Computed values

## rhombohedral Al10Ca7 [R-3m]
DFT (r2SCAN) results
shear elastic modulus: 30.2 GPa
Young's modulus: 74.2 GPa
Poisson's ratio: 0.23
ρ: 2.20 g/cm³
bulk modulus under hydrostatic loading: 45.3 GPa
universal anisotropy: 0.42

## VNi5In [P4/mmm]
DFT (r2SCAN) results
Im ε_inter at ħω = 0.5 eV: 29
Im ε_inter at ħω = 0.75 eV: 62
Im ε_inter at ħω = 1 eV: 71
Im ε_inter at ħω = 1.25 eV: 80
Im ε_inter at ħω = 1.5 eV: 55
Im ε_inter at ħω = 2 eV: 43

## CaAt2 [P-3m1]
r2SCAN + SOC results
valence-band spin splitting: 0.00 meV
α (VB spin splitting): 0.00 eV Å
conduction-electron spin splitting: 0.00 meV
conduction-band spin-splitting coefficient α: 0.00 eV Å

## triclinic V2Cd2O7 [P-1]
hybrid DFT (HSE06) results
theoretical electronic band gap: 4.17 eV

## tetragonal Mo5WV4 [P4/mmm]
DFT (r2SCAN) results
stiffness matrix element C11: 430 GPa
stiffness matrix element C12: 160 GPa
stiffness matrix element C13: 158 GPa
stiffness matrix element C33: 432 GPa
stiffness matrix element C44: 53.6 GPa
stiffness matrix element C66: 62.4 GPa

## orthorhombic GaNi2LaN [Cmcm]
DFT (r2SCAN) results
4s-projected electron count per Ga site in the occupied bands: 1.3
band center ε_4s − EF of occupied Ga states: -6.93 eV
4p-projected electron count per Ga site in the occupied bands: 2.2
band center ε_4p − EF of occupied Ga states: -2.85 eV
2p-projected electron count per N site in the occupied bands: 4.0
band center ε_2p − EF of occupied N states: -3.62 eV

## monoclinic SnY2Se4 [C2/m]
r2SCAN+rVV10 results
stiffness matrix element C11: 58.1 GPa
stiffness matrix element C12: 31.4 GPa
stiffness matrix element C13: 31.7 GPa
stiffness matrix element C22: 89.6 GPa
stiffness matrix element C23: 31.2 GPa
stiffness matrix element C33: 85.4 GPa

## tetragonal PdIrNi6 [P4/mmm]
DFT (r2SCAN) results
remark: metallic, and in good metals electrons carry most of the heat
bulk/shear modulus ratio: 2.20
P-wave velocity VP: 5.55 km s⁻¹
transverse sound velocity: 2.96 km s⁻¹
mean acoustic wave velocity: 3.30 km s⁻¹
TD: 433 K
minimal lattice thermal conductivity (k_min): 1.2 W/m-K

## orthorhombic MnCuBi2S5 [Cmc2_1]
DFT (r2SCAN) results
avg. Bader charge (Bi): 1.33 e
avg. Bader charge (Cu): 0.58 e
avg. Bader charge (Mn): 1.32 e
avg. Bader charge (S): -0.91 e

## Zr3Ir2Au3 [P-62m]
DFT (r2SCAN) results
bare Drude plasma energy: 3.58 eV
smallest eigenvalue of the unscreened plasma frequency tensor: 3.50 eV
lowest-energy plasmon: 12.86 eV
LSPR quality factor −ε′/ε″ (λ = 633 nm): 0.02
total solar absorptance of an opaque surface: 42 %
visible transmittance T_vis at a film thickness of 10 nm: 28 %

## tetragonal CuRhScSi2 [I-4m2]
DFT (r2SCAN) results
width of the hyperbolic region: 0.00 eV
average imaginary part of the interband relative permittivity (800–2500 nm): 34

## tetragonal FeMoNb4 [P4/mmm]
DFT (r2SCAN) results
remark: metallic, and in good metals electrons carry most of the heat
bulk/shear modulus ratio: 2.98
P-wave velocity VP: 5.59 km s⁻¹
transverse sound velocity: 2.69 km s⁻¹
mean acoustic wave velocity: 3.03 km s⁻¹
TD: 354 K
minimal lattice thermal conductivity (k_min): 0.94 W/m-K

## tetragonal AuNbTi2N [P4/mmm]
DFT (r2SCAN) results
450 nm reflectance: 54 %
550 nm reflectance: 56 %
633 nm reflectance: 58 %
650 nm reflectance: 57 %

## monoclinic Bi2Pd5Se2 [C2/m]
DFT (r2SCAN) results
E_f: -0.25 eV/atom

## trigonal Sr6N3H2Cl [P-3m1]
DFT (r2SCAN) results
E_f: -1.07 eV/atom

## LiTl2ScCl6 [Fm-3m]
r2SCAN+rVV10 results
energy offset between the first and second valence bands: 0.00 eV